Formula & Symmetry & Case & Method & Remark & Result \\
\hline
AlFe3 & - & (10-10)-oriented slab, t_film ≈ 9 Å, surface ∥ parent {10-10}_hex, Mn replacing the outermost Fe & HSE06 hybrid DFT & - & DOS near EF (about ±0.2 eV) 0.313 states/eV per atom; spin polarization near EF -24.53 %; largest atomic spin magnetic moment 3.652 μ_B \\
In2ZnLa3 & P-3m1 & (11-20) facet, 8.1 Å thick film & HSE06 hybrid DFT & - & DOS near EF (about ±0.2 eV) 0.797 states/eV per atom \\
PtRh3 & I4/mmm & - & HISS & - & DOS near EF (about ±0.2 eV) 0.901 states/eV per atom; mean Fermi velocity ⟨vF⟩ 5.643 10⁵ m/s \\
Ag4CuIn & P4/mmm & (110) surface, 4.2 Å film & HSE06 hybrid DFT & doubtful & DOS near EF (about ±0.2 eV) 0.343 states/eV per atom \\